Calculated properties

r2SCAN with semicore states run on amorphous InGaZnO4 (cooled at 3 K/ps), 24 Zn atoms, defect-free, quenched sample 2 (remark: such values missed their lab check; a learned potential made the glass) finished: average absolute nuclear quadrupole coupling constant C_Q of ⁶⁷Zn across all sites = 21.3 MHz, magnitude of the ⁶⁷Zn quadrupole coupling constant C_Q averaged over the 20 atoms with 4 O nearest neighbors = 20.7 MHz, magnitude of the ⁶⁷Zn quadrupole coupling constant C_Q averaged over the 4 atoms with 5 O nearest neighbors = 24.6 MHz
harmonic transition-state theory on RPBE//rev-vdW-DF2 run on SiCl2N(CH3)2(ads) → N(CH3)2(ads) + SiCl2(ads) on RhSi(011) with Si termination, MnP structure type, axes b < a < c finished: log10 of the forward rate constant in s⁻¹ at 200 °C = 9.4, log10 of the forward rate constant in s⁻¹ at 300 °C = 10.1, log10 of the forward rate constant in s⁻¹ at 400 °C = 10.5, log₁₀(k_−1/s⁻¹), reverse step, per site with θ = 1 for each reacting adsorbate, T = 300 °C = 7.3
r2SCAN on HSE06 geometries run on wurtzite aluminium nitride in P6_3mc, vacant nitrogen site (Va_{N}), charge -2, spin 1/2, about Cs symmetry, nucleus: Al with 3 N at 1.95 to 1.96 Å, 2.69 Å from the atom with the most spin, mean of 2 alike (remark: the sign means little, as η is near 1) finished: e²qQ/h of ²⁷Al = -5.70 MHz
r2SCAN-D4//ωB97X-D3(BJ) run on dissociative attachment process e + TiCl3(NSi2H6) → Cl + TiCl2(NSi2H6)⁻ in the gas phase (remark: not checked against measurements) finished: reaction threshold energy from thermochemistry at 0 K = 2.66 eV
r2SCAN+rVV10 run on one Mg atom on free-standing pristine monolayer 1T-SnS2, where it lands finished: Bader charge of Mg = 1.67 e, Hirshfeld atomic spin moment, Mg = 0.00 Bohr magnetons, total magnetic moment = 0 Bohr magnetons, shortest Mg-S distance = 2.41 Å
HSE06 run on O-deficient site (V_O) with 2 H added, close to the a-Al2O3/a-In3GaZn2O8 interface, within non-crystalline In3GaZn2O8, 2.6 Å from interface no. 1 (remark: one site in one model; one charge is only metastable; the glass itself may hold the carrier; the passivant doesn't stay bonded at the defect; the defect moves or rebonds away from this site; includes a wider rearrangement of the stack; an unsure charge correction; this method missed its lab check) finished: +4/+3 CTL referenced to the VBM of amorphous In3GaZn2O8 = 2.31 eV
r2SCAN-D4//ωB97X-D3(BJ) run on gas-phase dissociation TaCl(OMe) → Ta(OMe) + Cl (remark: not checked against measurements; a ground state's spin is unsure) finished: bond dissociation energy at 0 K = 5.71 eV
LDA run on SrHfO3 perovskite, film orientation (001), biaxial strain +1%, space group Pnma (No. 62), pseudocubic frame with a ≤ b, single domain, temperature 0 K, constant strain (remark: not checked against measurements) finished: average static permittivity ⟨εs⟩ = 29.6, static dielectric constant εs normal to the film plane = 27.6, static κ along the a axis = 30.6, static relative permittivity along the b axis = 30.6, static dielectric constant along c = 27.6
harmonic transition-state theory on RPBE//rev-vdW-DF2 run on the reaction Mo((CH3)3CN)2(N(CH3)2)2* → Mo((CH3)3CN)2(CH3NCH2)(N(CH3)2)* + H* on Si-terminated hexagonal MoSi2(10-11) (remark: further bonds break past the saddle; the reactant is unbound in this method, so this means little) finished: log10 of the forward rate constant in s⁻¹ at 200 °C = 1.1, log10 of the forward rate constant in s⁻¹ at 300 °C = 3.2, log10 of the forward rate constant in s⁻¹ at 400 °C = 4.7
B2GP-PLYP-D3(BJ)//ωB97X-D3(BJ) run on gas-phase dissociation TeCl(NEtMe) → Te(NEtMe) + Cl (remark: not checked against measurements) finished: bond dissociation energy at 0 K = 2.67 eV
ωB97M-V//ωB97X-D3(BJ) run on homogeneous gas reaction TiI4 + H → TiI3 + HI (abstraction by H) (remark: this method missed its lab check on activation energies) finished: activation enthalpy at 298 K relative to the separated reactants on the doublet surface = 2.8 kJ/mol
rev-vdW-DF2 run on the reaction Ru(CH2CHCHCH2)(CO)3(g) + 11 N2O(g) → Ru(s) + 7 CO2(g) + 3 H2(g) + 11 N2(g) (remark: this method missed its lab check, putting depositions too far uphill) finished: reaction energy (electronic) = -26.09 eV, reaction free energy at 200 °C with each gas at 1 bar = -32.82 eV, reaction free energy at 300 °C with each gas at 1 bar = -34.02 eV, reaction free energy at 400 °C with each gas at 1 bar = -35.24 eV
r2SCAN ΔSCF on r2SCAN+rVV10 geometries run on monoclinic HfO2(001) hydroxylated to 7.6 bridged OH groups/nm², surface Hf atom (bonded to 6 O, and to Cl of the adsorbate; 1.1 Å below the adsorbate-free surface's top heavy atom) beside reacted SiMe3Cl (split into C3H9Si (on O) and Cl (on Hf)), surface coverage 0.95 nm⁻² (remark: its lab check passed, but had no case like this; its calibration, in a metal, may not carry over; other products may be lower; less sure for a transition metal in a compound) finished: Hf 4f7/2 core ionization energy (relative to the vacuum level of the surface with no adsorbate, calibrated using one experimental peak) = 21.29 eV
PBE0-D3(BJ)//ωB97X-D3(BJ) run on gaseous Mn(CO)4⁻, triplet, anion of: tetracarbonylmanganese (remark: the singlet is spin-contaminated, so the true gap is probably about twice this) finished: triplet-to-singlet electronic energy change = 0.19 eV
ωB97M-V/SMD//B3LYP-D4 run on first transition state in the aqueous cleavage of the Si-O bond of Si(CH3)3-OSi(OH)3 (a cluster model of a silylated oxide or low-k film) by HO2⁻ (keeping its O-O bond), 3 further explicit waters, etchant at 1 mol/L, associative path; at this point: Si-O forms finished: bond order (Wiberg) of the Si–O linkage to the departing fragment = 0.56, IAO-derived charge of the silicon center = 1.52 e, leaving O atom charge (IAO) = -1.03 e, Wiberg bond order (WBO) of the forming silicon–oxygen bond = 0.21
RPBE//r2SCAN+rVV10 run on H-covered Si0.75Ge0.25(001)-2×1, strained to the lattice of Si (−1.0%), reaction H* + H* → H2(g) (recombinative desorption) at the two atoms of one dimer (Si-H and Ge-H), 2.36 nm² cell (remark: r2SCAN+rVV10 missed its lab check on barriers; a higher saddle may lie on the way; one random arrangement of the alloy; other bonds change too; the surface rearranged as it relaxed) finished: activation energy barrier (Ea) = 2.07 eV, ΔE‡_rev (adsorbed products) = 0.72 eV